Computed values

According to harmonic transition-state theory on rev-vdW-DF2, the reaction Si(CH3)(CHCH2)* → SiCHCH2* + CH3* on Cu(111) (remark: this method missed its lab check on barriers) has a log10 of the forward rate coefficient in s⁻¹ at 200 °C of 0.3, a log10 of the forward rate coefficient in s⁻¹ at 300 °C of 2.5, a log10 of the forward rate coefficient in s⁻¹ at 400 °C of 4.1 and a lg(k_rev/s⁻¹) at 300 °C, site-normalised, unit coverages of 9.3.

At the scalar-relativistic r2SCAN level, a two-atom system of uncharged Si and Ar in free space (most stable electronic state found within the spin-unrestricted approach) shows a ⟨S²⟩ at 0.45 Å of 1.00, a ⟨S²⟩ at 0.5 Å of 1.00, a ⟨S²⟩ at 0.6 Å of 1.00, a ⟨S²⟩ at 0.7 Å of 1.00, a ⟨S²⟩ at 0.8 Å of 1.00 and a ⟨S²⟩ at 0.9 Å of 2.01.

According to optB88-vdW//rev-vdW-DF2, Rh(acac)3 adsorbed on Si-terminated MnP-type RhSi(011) (axes b < a < c) precovered with 2.5 N(CH3)2 per nm² (1.58 nm² cell, acac: acetylacetonate) (remark: the same calculation in rev-vdW-DF2 missed its lab check on clean surfaces; it binds differently on the clean surface) has a change in adsorption energy relative to the clean surface (positive = weaker binding) of 0.34 eV.

At the r2SCAN level, Mo on Si's site in 4H-SiC (P63mc) (on the quasi-cubic site of Si, net spin 1 μB at charge +1 and 2 μB at charge 0) (remark: such values missed their lab check) shows an E_rel (q = +1, from the q = 0 geometry) of 0.31 eV, a S (q = +1, from the q = 0 geometry) of 3.7, an effective phonon energy at charge +1, +1/0 configuration coordinate of 74 meV, an E_rel (q = 0, from the q = +1 geometry) of 0.31 eV, a S (q = 0, from the q = +1 geometry) of 3.7 and an effective phonon energy at charge 0, +1/0 configuration coordinate of 74 meV.

At the LDA level, rutile TiO2 with 2 Sc for Ti and 2 Sb for Ti in 8 formula units (lowest arrangement found, stress-free, space group C2/m, the ideal rutile cell's axes a ≤ b, single domain at 0 K and fixed strain) (remark: the same calculation in r2SCAN+rVV10 missed its lab check; undoped rutile TiO2 comes out much too soft) shows an average static permittivity ⟨εs⟩ of 41.2, an a-axis static dielectric constant of 45.7, a b-axis static dielectric constant of 45.7 and a c-axis static κ of 32.1.

At the HSE06 on r2SCAN geometries level, Si:B (Fd-3m, [B] = 9.2×10²⁰ cm⁻³, 1.85% of Si sites) (neutral dopants on a regular lattice, r2SCAN cell of the dopant-free crystal, SOC off) (remark: not checked against measurements) shows a number of free holes per dopant atom of 1 and a theoretical host Eg without dopants of 1.149 eV.

At the HSE06 on r2SCAN geometries (VASP) level, substitutional Al solute on the Ge site at a coherent (111) twin boundary in Ge (Fd-3m, #227) (q = 0, impurity together with the carrier it contributes, as at high dopant concentration) (remark: not checked against measurements; the cell has little or no gap) shows a segregation energy at the site closest to the fault plane (negative = bound) of -0.012 eV.

At the PBEsol + non-self-consistent spin-orbit coupling on rescaled r2SCAN geometries level, a free-standing 3.11 nm thick (111) film of Ir (Fm-3m) (14 atomic layers, with 7.8 H atoms/nm² adsorbed in an ordered layer on the top face, 300 K, current along [10-1]) (remark: not checked against measurements) shows a ballistic conductance per width G/W at -0.2 eV relative to the Fermi level of 54.0 G₀/nm, a ballistic conductance per width G/W at -0.1 eV relative to the Fermi level of 54.7 G₀/nm, a ballistic conductance per width G/W at +0.1 eV relative to the Fermi level of 54.6 G₀/nm and a ballistic conductance per width G/W at +0.2 eV relative to the Fermi level of 53.0 G₀/nm.

At the rev-vdW-DF2 with HSE06 band edges level, Ru(i) in monoclinic HfO2 (using elemental reference phases for the atomic chemical potentials) (remark: a lower state may be missing; not checked against measurements) shows a defect formation enthalpy with the Fermi energy at midgap of 4.47 eV and a preferred defect charge q with the electron chemical potential at mid-gap of 1 e.

At the optB88-vdW//rev-vdW-DF2 level, the reaction Ru(dmbd)(CO)2* → Ru(dmbd)(CO)* + CO* on Ru(10-15) (dmbd: 2,3-dimethylbutadiene) (remark: the same calculation in rev-vdW-DF2 missed its lab check; a bond is so stretched that an adsorbate may be little more than its pieces; the barrier may be far too high, as the path may not begin at the reactant's lowest pose; the path may not begin at the reactant's pose) shows an activation barrier relative to the adsorbed reactant of 0.48 eV.

At the DD-PBE0 level, the nitrogen-on-oxygen substitutional defect in amorphous indium-gallium-zinc oxide (In:Ga:Zn molar ratio of 3:2:1) (at an O position whose bonds measured 1.85 and 1.97 Å to Ga and 2.25 and 2.63 Å to In before the defect was created) (remark: a learned potential made the glass; not checked against measurements, and a related check on crystals missed; a single hole may be bound too weakly; one site in one model; includes a lasting rearrangement of the glass) shows a defect correlation energy U_eff of 0.02 eV.

At the transition-state theory on rev-vdW-DF2//r2SCAN+rVV10 level, the reaction Si3H8 → SiH(SiH3)2* + H* (opening one of the surface's Si-Si bonds) on Si(100)-(2×1), with one H on each dimer atom (1.18 nm² cell, gas at 10 Pa) (remark: this method missed its lab check on sticking probabilities; with estimated vibrations) shows a lg(k/s⁻¹) for the reaction starting from the adsorbed state, 250 °C of -7.3.

At the PBEsol level, a periodically ordered alloy containing 1 P_N per 8 N lattice sites in AlN (P6_3mc, #186) (wurtzite, charge-neutral Al8N7P supercell, space group P3m1, (10-10)[-12-10] shear, other stress components relaxed) (remark: not checked against measurements; earlier instabilities weren't tested) shows a τ_ideal (true shear stress, first peak) of 11.5 GPa, an engineering shear strain γ at the ideal shear strength of 17.5 % and a relative change in ideal shear strength τ_max vs. the pure host of -31.5 %.

At the PBE0-D3(BJ) level, gaseous W(CH3)6 shows a shortest W-C distance from center to ligand of 2.118 angstrom, a largest central-atom-to-ligand W-C bond distance of 2.168 angstrom, an IAO atomic charge at the W centre of 1.52 e and an atoms-in-molecules (AIM) charge of the central W of 2.17 e.

According to optB88-vdW//rev-vdW-DF2, SiF2I on Si-terminated Mo3Si(110) (remark: the same calculation in rev-vdW-DF2 missed its lab check) has an E_f (vs. HF(g), SiH4(g), HI(g), H2(g)) of -4.80 eV.

At the r2SCAN level, an O atom (bonded to 1 Ga and 2 Zn; 3.56 Å from the defect) at interstitial H (charge +1; as a hydroxyl; nearest metals Zn at 2.6 Å, In at 2.6 Å, In at 2.8 Å, Zn at 2.8 Å and Ga at 3.0 Å) in non-crystalline In–Ga–Zn oxide with [In]:[Ga]:[Zn] = 1:1:2 (remark: not checked against measurements; a learned potential made the glass; without the cell's charged background, about 0.2 eV higher per unit of positive charge; with the core hole its sign may differ) shows an initial-state O 1s core-level shift (CLS) from the mean O binding energy in the defect-free film of -0.33 eV and an initial-state oxygen 1s core-electron binding energy minus that of the same atom without the defect of -0.05 eV.

At the r2SCAN+rVV10 level, the etch step *GaCl2 + HF(g) → *GaCl2-F + H (on 1 N) (HF splitting its H-F bond) on GaN(0001), with three Cl for every four top Ga atoms (1.05 nm^2 surface supercell) (remark: the polar slab has an unscreened field; the saddle covers only a later part of the step) shows a difference in zero-point energy between the transition state and the adsorbed state (TS minus adsorbed) of -0.07 eV and a zero-point correction to the apparent activation barrier, measured from the separated reactants of 0.00 eV.

At the r2SCAN on HSE06 geometries level, V(C) in diamond (C) (charge +1, spin 1/2, about C2v symmetry, nucleus: C with 4 C at 1.54 to 1.56 Å, 2.42 Å from the atom with the most spin, mean of 4 alike) shows a local spin population from Voronoi analysis of 0.030 electrons.

According to r2SCAN+rVV10, a perovskite BaTiO3 supercell of 8 formula units with 2 Ti replaced by Y and 1 O removed (energetically preferred among sampled configurations, mechanically free, P1 structure) (remark: not checked against measurements) has a max. O displacement from ideal site of 0.37 angstrom.

At the r2SCAN+rVV10 level, wurtzite AlN with B on 2.08% of the cation sites (stress-free, one quasi-random Al47BN48 cell) shows an average QTAIM atomic charge of Al of 2.50 e, an average QTAIM atomic charge of B of 2.19 e and an average QTAIM atomic charge of N of -2.49 e.

At the optB86b-vdW on r2SCAN geometries level, Cu dissolved in CZr (Fm-3m, #225) (chemical-potential range limited by precipitation of the pure elements or by vacancies forming spontaneously, without other compounds as competing phases) (remark: the same calculation in r2SCAN missed its lab check) shows a Zr-rich equilibrium activation enthalpy of diffusion via V_C, with its most stable site as the zero of energy of 2.94 eV and an equilibrium activation energy Q for diffusion via C vacancies in the C-rich limit, measured from its lowest-energy site of 4.13 eV.

At the harmonic transition-state theory on optB88-vdW//rev-vdW-DF2 level, dissociation of adsorbed SiH3N(CH3)2 into SiH2N(CH3)2* and H* on Si-terminated t-WSi2(112) (tetragonal) (remark: the same calculation in rev-vdW-DF2 missed its lab check on barriers; the saddle has no imaginary mode on a rigid slab) shows a log10 of the forward rate coefficient in s⁻¹ at 200 °C of 8.2, a log10 of the forward rate coefficient in s⁻¹ at 300 °C of 8.8, a log10 of the forward rate coefficient in s⁻¹ at 400 °C of 9.2, a lg(k_rev/s⁻¹) at 300 °C, site-normalised, unit coverages of 0.3 and a log10 of the reactive sticking coefficient at 300 °C of 0.0.

According to CCSD(T)//ωB97X-D3(BJ), the gas-phase dissociative ionization e⁻ + MoMeF4 → MoF4 + CH3⁺ + 2 e⁻ (remark: not checked against measurements) has an Eth (thermochemical, 0 K) of 11.70 eV.

According to transition-state theory on r2SCAN+rVV10, HfCl4 adsorbed on a full inhibitor layer of 1,3-dimethylimidazol-2-ylidene (bound by IMe → C5H7N2* + ½ H2; 3.4 per nm²), less one molecule per cell, on clean W(110) surface (1.48 nm² supercell, gas pressure 10 Pa) (remark: not checked against measurements; a better pose may have been missed; with estimated vibrations) has a log10 θeq of the intact molecule at 250 °C, neglecting reactions of -7.1.